Tl₂ZrSe₃(010) (space group P2₁/m, monoclinic), 8.0 Å film
functional: DFT-PBEsol
calculated E_g (direct): 1.738 eV

AuCu₃In (space group Imma, orthorhombic)
functional: DFT-PBEsol
formation energy: 0.0 eV/atom